According to DFT-r2SCAN, HfCrAs (P-62m, no. 189) has a magnetization M of 0.8 μB per atom.